Simulation summary

Task: estimate the r²SCAN result for Pb2UO5 in C2/c.
Answer: E_f -2.31 eV/atom

Q: What does r²SCAN give for CaGeO2(OH)2 in Fdd2, No. 43?
A: The magnetization M is 0.00 μB/atom.

Task: estimate the r²SCAN result for Be2ZrF8 in I-4m2, No. 119.
Answer: ρ 3.52 g/cm3 and cohesive energy Ec 5.55 eV/atom

Task: estimate the GGA-PBEsol result for YbHg3 in P63/mmc, No. 194.
Answer: phonon-limited (1/ρ)(dρ/dT) at T = 300 K 0.34 % per K